First-principles data

## Ti<sub>4</sub>SnBi (space group C2/m)
r2SCAN results
total DOS at the Fermi energy calculated with SOC: 0.58 per eV per atom

## La2Au7Zn12 (space group P-3)
r2SCAN results
total DOS at the Fermi energy calculated with SOC: 0.40 per eV per atom

## V<sub>3</sub>RhAu (space group I4mm)
r2SCAN results
total DOS at the Fermi energy calculated with SOC: 0.83 per eV per atom

## PdAu<sub>14</sub>Sn (space group Amm2)
r2SCAN results
total DOS at the Fermi energy calculated with SOC: 0.31 per eV per atom

## BaScBi (space group I4/mmm)
r2SCAN+rVV10 results
total DOS at the Fermi energy calculated with SOC: 0.62 per eV per atom

## Mg6PdBi2 (space group P-62m)
r2SCAN results
total DOS at the Fermi energy calculated with SOC: 0.48 per eV per atom

## O$_{6}$SnSr$_{2}$Y (space group P2$_{1}$/c, no. 14)
r2SCAN results
total DOS at the Fermi energy calculated with SOC: 0.54 per eV per atom

## La<sub>12</sub>Ni<sub>6</sub>Au (space group Im-3)
r2SCAN results
total DOS at the Fermi energy calculated with SOC: 0.82 per eV per atom

## Hf<sub>2</sub>AuZn<sub>16</sub> (space group R3m)
r2SCAN results
total DOS at the Fermi energy calculated with SOC: 0.21 per eV per atom

## La<sub>4</sub>Pa<sub>3</sub>ZrN<sub>8</sub> (space group R-3m)
r2SCAN results
total DOS at the Fermi energy calculated with SOC: 0.40 per eV per atom

## BaPt<sub>3</sub>Ag<sub>2</sub> (space group P6/mmm)
r2SCAN results
total DOS at the Fermi energy calculated with SOC: 0.33 per eV per atom

## Y<sub>7</sub>Bi<sub>4</sub> (space group C2/m)
r2SCAN+rVV10 results
total DOS at the Fermi energy calculated with SOC: 0.65 per eV per atom

## Sc<sub>4</sub>PdPt<sub>2</sub>Au (space group R-3m)
r2SCAN results
total DOS at the Fermi energy calculated with SOC: 0.51 per eV per atom

## Ca<sub>2</sub>MgSbN (space group P4/mmm)
r2SCAN results
total DOS at the Fermi energy calculated with SOC: 0.007 per eV per atom

## CaPdPb (space group P-62m)
r2SCAN results
total DOS at the Fermi energy calculated with SOC: 0.41 per eV per atom

## ordered Cu<sub>3</sub>Sn<sub>0.5</sub>Si<sub>0.5</sub> (space group Pmm2)
r2SCAN results
total DOS at the Fermi energy calculated with SOC: 0.24 per eV per atom